* ordered Mg1.75Cd0.25GeO4 in C222_1, dopant pair: middle: PBEsol interaction energy of the pair (negative for attraction) -0.150 eV
* TlSe-type KInS2 in I4/mcm, Hg substituting for In, 1 in 8: r2SCAN lattice constant a 7.776 Å, lattice constant c 6.781 Å, mean distance from the doped site to its 4 nearest neighbours 2.577 Å, change in volume per atom 0.023 %